Al5CuGd3 [P-62m] by DFT (r2SCAN) (remark: the magnetic order is undecided) => largest site-resolved magnetic moment 7.14 μ_B, saturation magnetic polarisation Js 0.00 T, Fermi-level spin polarization magnitude 0.0 %, energy by which FM order is favored over the best competing order -22 meV per magnetic atom